First-principles data

LDA run on tetragonal Sc2PAs (P4/mmm, no. 123) finished: mean density of states in a window of roughly ±0.4 eV centred on E_F = 0.151 states/eV per atom
SevenNet-l3i5 (machine-learned potential) run on monoclinic BaMgAu2Cd (C2, no. 5) finished: G_Hill = 12.47 GPa, isotropic Young's modulus in the Voigt–Reuss–Hill (VRH) scheme = 34.18 GPa, maximum phonon frequency at Γ (simulation cell) = 223.6 cm⁻¹, VRH Poisson's ratio = 0.370, longitudinal sound velocity v_l (polycrystalline) = 2.688 km s⁻¹, v_t (polycrystal) = 1.221 km s⁻¹
r2SCAN+rVV10 run on Fe5Pt3 (Cmmm), Pd substituting for Pt (next to 8 Fe and 4 Pt), 1 in 12 finished: mean density of states in a window of roughly ±0.4 eV centred on E_F = 0.648 states/eV per atom, spin polarisation of the electronic states near the Fermi level = -59.32 %, net spin magnetisation per cell = 65.31 μ_B, maximum local spin moment = 3.191 μ_B
HSE06 run on D019 Mn3Ga (P63/mmc, no. 194), Zr substitutional on Mn, 1 in 18 (remark: not the ground state; doubtful) finished: substitution energy E_sub = -0.6 eV
vdW-DF-cx+U run on tetragonal lanthanum orthovanadate (I41/amd, no. 141), W substitutional on vanadium, 25% W finished: net spin magnetisation per cell = 0.999 μ_B, maximum local spin moment = 0.385 μ_B
PBEsol+DMFT run on Mn2Fe2Ni3 (R3m) finished: maximum PM-phase persistent d-shell moment = 3.298 μ_B, max. d-shell μ_inst = 3.512 μ_B
vdW-DF run on rhombohedral SrBi2O4 (R-3m, no. 166), Sn substitutional on Bi, 1 in 8 (remark: doubtful: the moment doesn't fit the electron count, so bands are partly filled on this k-mesh) finished: net spin magnetisation per cell = 0.556 μ_B, maximum local spin moment = 0.115 μ_B
HSE06 run on tetragonal BaRhPtIn2 (P4/nmm, no. 129), (100) facet, 7.0 Å film finished: mean density of states in a window of roughly ±0.2 eV centred on E_F = 0.367 states/eV per atom
HSE06 run on Mg3La2Pd2 (C2/m), (100) surface, 4.8 Å film finished: calculated E_g = 0.0 eV
HSE06 run on tetragonal zinc carbodiimide (ZnCN2) (I-42d, no. 122), (110) facet, 6.2 Å film finished: γ_surf = 0.3 J m-2
AM05 run on FeCo2PtNi4 (Pmmm), Zn substituting for Fe, 1 in 4 (remark: doubtful: it includes the strain energy of another functional's geometry) finished: substitution energy E_sub = -0.1 eV
r2SCAN+rVV10 run on IrNi2Sb6 (P-31m), (11-20) surface, 13.3 Å film finished: mean density of states in a window of roughly ±0.2 eV centred on E_F = 0.419 states/eV per atom
r²SCAN run on gamma-YDS (P21/c, no. 14), Ga substitutional on Si, 1 in 8 finished: net spin magnetisation per cell = 1 μ_B, maximum local spin moment = 0.654 μ_B
optB88-vdW run on triclinic Sc6GeAs2Te3 (P-1, no. 2), neutral Ge antisite on the Sc site (next to 3 As and 3 Te), 36-atom cell finished: mean density of states in a window of roughly ±0.4 eV centred on E_F = 0.379 states/eV per atom
N12-SX run on rhombohedral Ga4Al2N5P (R3, no. 146) finished: calculated largest gap near E_F = 3.285 eV, calculated highest occupied to lowest unoccupied eigenvalue gap = 3.285 eV
r2SCAN+SOC run on Ta9V3Nb2 (P1) finished: mean density of states in a window of roughly ±0.4 eV centred on E_F = 1.391 states/eV per atom
PBEsol+D3(BJ) run on monoclinic SnGe3O8 (C2, no. 5), Sb substitutional on Ge (site 2 of 2), 1 in 6 (remark: doubtful: it includes the strain energy of another functional's geometry) finished: substitution energy E_sub = 2.1 eV
MACE-MPA-0 (machine-learned potential) run on monoclinic MgY2HfO6 (P21/c, no. 14) finished: lowest ω_opt(Γ) (< 0 if imaginary) = 75.31 cm⁻¹
optB88-vdW run on orthorhombic In2GaP3 (Pmn21, no. 31), neutral P self-interstitial, 24-atom cell, from the pure elements (remark: doubtful: it includes the strain energy of another functional's geometry) finished: defect formation energy = 3.0 eV
r²SCAN run on Sc6InGaN8 (C2) finished: ρ_calc = 5.156 g/cm^3, average nearest-neighbor distance = 2.217 Å, unit-cell parameter a = 10.98 Å, lattice parameter b = 6.379 Å, length of lattice vector c = 5.516 Å, cell angle beta (conventional cell) = 109.2 degrees
SCAN+rVV10 run on Cr5Ge3C (P63/mcm), Mo substituting for Cr (8-fold site), 1 in 20 (remark: doubtful: it includes the strain energy of another functional's geometry) finished: substitution energy E_sub = 0.0 eV
LDA run on Cd7SSe2Te4 (Cm), neutral Cd vacancy (site 4 of 7), 28-atom cell (remark: doubtful: the moment doesn't fit the electron count, so bands are partly filled on this k-mesh) finished: net spin magnetisation per cell = 1.031 μ_B, maximum local spin moment = 0.325 μ_B
r²SCAN run on zinc blende cadmium(II) selenide, Bi substitutional on Cd, 1 in 16 finished: unit-cell parameter a = 6.189 Å, average bond length at the dopant site (4 nearest neighbors) = 2.848 Å, atomic volume change ΔΩ/Ω_0 = 2.764 %
PBEsol run on Cr4Ru, (100) film, about 10 Å thick ({210} on the underlying cubic axes), with Mn for the outermost Cr (remark: doubtful) finished: magnetic moment = 0.2 μ_B/atom
HSE06 run on ZnTe (P6422), Mo substituting for Zn, 1 in 12 finished: calculated largest gap near E_F = 1.112 eV, calculated highest occupied to lowest unoccupied eigenvalue gap = 1.112 eV, net spin magnetisation per cell = 2 μ_B, maximum local spin moment = 1.770 μ_B; vs experiment: undoped ZnTe (cubic, F-43m): band gap 2.28 eV (300 K, direct)
GAM run on orthorhombic In4GaN5 (Imm2, no. 44) finished: calculated highest occupied to lowest unoccupied eigenvalue gap = 0.035 eV
HSE06 run on Co2Zr2TiGe4 (Cm) finished: mean density of states in a window of roughly ±0.4 eV centred on E_F = 0.423 states/eV per atom
r2SCAN+D3(BJ) run on Na2TlPO4 (I-42m), (100) surface, 5.6 Å film finished: electron affinity χ = 2.1 eV
BEEF-vdW run on monoclinic VMo2NbS8 (Cm, no. 8), neutral H interstitial, 24-atom cell finished: mean density of states in a window of roughly ±0.4 eV centred on E_F = 0.430 states/eV per atom
r2SCAN+SOC run on CaLa2Te3 (P-3m1), (10-10) surface, 7.8 Å film finished: mean density of states in a window of roughly ±0.2 eV centred on E_F = 0.998 states/eV per atom
PBEsol run on orthorhombic Sr2TiNbB8 (Immm, no. 71) finished: E_form = -0.5 eV per atom
LDA run on YB (Cmcm), neutral B vacancy, 36-atom cell finished: mean density of states in a window of roughly ±0.4 eV centred on E_F = 0.686 states/eV per atom